{"compound": "InGa3B2P6", "space_group": "P3m1", "system": "neutral P vacancy (site 1 of 6), 36-atom cell", "method": "LDA", "net spin magnetization integrated over the cell [μB]": 0.999, "highest spin moment of any atom [μB]": 0.202}
{"compound": "trigonal AlInN2", "space_group": "P3m1", "system": "lead incorporated on the indium sublattice (site 3 of 3), 1/9 substitution", "method": "r²SCAN", "net spin magnetization integrated over the cell [μB]": 0.958, "highest spin moment of any atom [μB]": 0.252}
{"compound": "rhombohedral RuLaSr2O6", "space_group": "R-3", "system": "scandium incorporated on the lanthanum sublattice, 1/4 substitution", "method": "r2SCAN+D3(BJ)", "remark": "not the ground state; doubtful", "net spin magnetization integrated over the cell [μB]": 12}
{"compound": "trigonal Mo3TaS5Se3", "space_group": "P3m1", "system": "indium incorporated on the molybdenum sublattice (next to 6 S), 11.1% In substitution", "method": "GGA-PBEsol", "net spin magnetization integrated over the cell [μB]": 0.000, "highest spin moment of any atom [μB]": 0.000}
{"compound": "orthorhombic ZnMgSiO4", "space_group": "Imma", "system": "indium incorporated on the silicon sublattice, 1/8 substitution", "method": "r²SCAN", "net spin magnetization integrated over the cell [μB]": 0.999, "highest spin moment of any atom [μB]": 0.056}
{"compound": "alpha-Ga4GeO8", "space_group": "C2/m", "system": "neutral Ga vacancy (6-fold site), 26-atom cell", "method": "GGA-PBEsol", "net spin magnetization integrated over the cell [μB]": 3, "highest spin moment of any atom [μB]": 0.661}
{"compound": "monoclinic AlGa2BN4", "space_group": "Pm", "system": "neutral boron vacancy defect, cell size N_atoms = 32", "method": "GGA-PBEsol", "remark": "doubtful", "net spin magnetization integrated over the cell [μB]": 3}
{"compound": "triclinic Al2GaIn3N6", "space_group": "P1", "system": "neutral nitrogen interstitial, cell size N_atoms = 24", "method": "r²SCAN", "net spin magnetization integrated over the cell [μB]": 1, "highest spin moment of any atom [μB]": 0.401}
{"compound": "rhombohedral C", "space_group": "R-3m", "system": "neutral carbon vacancy (site 2 of 2), cell size N_atoms = 36", "method": "LDA", "remark": "doubtful: the moment doesn't fit the electron count, so bands are partly filled on this k-mesh", "net spin magnetization integrated over the cell [μB]": 1.472, "highest spin moment of any atom [μB]": 0.347}
{"compound": "trigonal Al2GaAs3", "space_group": "P3m1", "system": "magnesium incorporated on the gallium sublattice, 1/4 substitution", "method": "r²SCAN", "remark": "doubtful", "net spin magnetization integrated over the cell [μB]": 0.222, "highest spin moment of any atom [μB]": 0.028}
{"compound": "trigonal AlInP2", "space_group": "P3m1", "system": "silicon incorporated on the aluminum sublattice, 1/9 substitution", "method": "HSE03", "remark": "doubtful", "net spin magnetization integrated over the cell [μB]": 1}
{"compound": "gamma-AlH3", "system": "neutral aluminum vacancy defect (site 1 of 2), cell size N_atoms = 48", "method": "GGA-PBE", "net spin magnetization integrated over the cell [μB]": 1, "highest spin moment of any atom [μB]": 0.113}
{"compound": "La2Sn2O7", "space_group": "Fd-3m", "system": "neutral O vacancy (next to 4 La), 44-atom cell", "method": "r²SCAN", "net spin magnetization integrated over the cell [μB]": 0.003, "highest spin moment of any atom [μB]": 0.000}
{"compound": "CuAu-ordered GaInSb2", "system": "neutral antimony antisite on the gallium site, cell size N_atoms = 32", "method": "GGA-PBEsol", "remark": "doubtful", "net spin magnetization integrated over the cell [μB]": 0.476, "highest spin moment of any atom [μB]": 0.032}
{"compound": "half-Heusler LiMgBi", "space_group": "F-43m", "system": "neutral Li-on-Mg antisite, 24-atom cell", "method": "AM05", "remark": "doubtful", "net spin magnetization integrated over the cell [μB]": 0.327, "highest spin moment of any atom [μB]": 0.035}
{"compound": "monoclinic ZrSi3O8", "space_group": "C2", "system": "nitrogen incorporated on the oxygen sublattice (site 2 of 4), 1/16 substitution", "method": "PW91", "net spin magnetization integrated over the cell [μB]": 1, "highest spin moment of any atom [μB]": 0.530}